DFT results

crystal; symmetry; system; experiment; method; remark; enthalpy of formation [eV atom⁻¹]
rhombohedral Li4Zn3; R-3m; starting from the R-3m structure; -; DFT (PBEsol); -; -0.1
orthorhombic HgZn2Te3; Imm2; -; -; AM05; -; -0.2
triclinic SnSeTe; P1; -; -; rev-vdW-DF2; -; -0.2
trigonal Y2Pt4MgGa; P-3m1; -; -; DFT-LDA; doubtful: it includes the strain energy of another functional's geometry; -1.0
tetragonal Ru4PtGa5; P4/mmm; -; -; HSE06 hybrid DFT; -; -0.5
monoclinic SbIn3Te6; P21/m; -; -; SevenNet-l3i5+D3(BJ) (machine-learned potential); -; -0.2
C8H24Cl2AgN4O8; P-1; -; -; r2SCAN+D3(BJ); -; -0.2
vacancy-ordered double perovskite K2SnBr6; Fm-3m; -; K2SnBr6 (phase not stated): formation enthalpy -1218 kJ/mol, or -1.4026 eV/atom (298 K); PET-MAD-S 1.6 (machine-learned potential); -; -1.5
orthorhombic Zr2Ti2Fe2As3; Imm2; -; -; SevenNet-l3i5 (machine-learned potential); doubtful: it relaxed to a cell whose proportions differ from the given one's by over 8%; -0.8
hexagonal MnFe6Ge6; P6/mmm; -; -; PET-OMat-S (machine-learned potential); -; -0.1
monoclinic AuHg2GaSe3S; Cm; -; -; DFT-LDA; doubtful: it includes the strain energy of another functional's geometry; -0.2
tetragonal Zr3MnPd4; P4/mmm; -; -; MS-PBEl; doubtful: it includes the strain energy of another functional's geometry; -0.6
monoclinic Si2H2Cl4; P21/c; -; -; rev-vdW-DF2; doubtful: it includes the strain energy of another functional's geometry; -0.9
tetragonal Ba4SnH10; I4/m; -; -; BLYP; doubtful: it includes the strain energy of another functional's geometry; -0.4
monoclinic AlTa2W8; C2/m; -; -; PET-MAD-S 1.6 (machine-learned potential); -; 0.0
hexagonal AgCu6Ge; P-6m2; -; -; SevenNet-l3i5 (machine-learned potential); -; 0.0